First-principles data

Q: What does r2SCAN give for Ta5GeC4 (P-6m2)?
A: The net magnetization is 0.00 Bohr magnetons per atom.

Q: What does r²SCAN+U give for MnReCl$_{6}$ (P$\bar{3}$1m)?
A: The mass per unit volume is 3.44 g/cc and the formation energy with respect to competing phases is 37 meV per atom.

Q: What does r²SCAN+rVV10 give for Cs$_{2}$NaAgCl$_{6}$ (I4/mmm) (nonmagnetic calculation)?
A: The ΔH$_{f}$ is -1.58 eV per atom.

In experiments on Ba2SiSe4 (P21/m), the density is 4.9 g/cm³ (monoclinic, calculated from X-ray cell).
Task: estimate the r²SCAN+rVV10 result for Ba2SiSe4 (P21/m).
Answer: mass per unit volume 4.89 g/cc, formation energy with respect to competing phases -83 meV per atom and cohesive energy 4.59 eV per atom